{"formula": "Si diffusion step along Si⁰–Si²⁺–O in SiO2/Si(110) interface model D (entry 25, d(Si–Si) = 2.35 Å, ∠Si–O–Si = 134°) at strain ε = -0.1%", "xc": "r2SCAN (VASP, relaxed, arrangements: 3)", "formation energy (reference: atom in c-Si) [eV]": 2.46}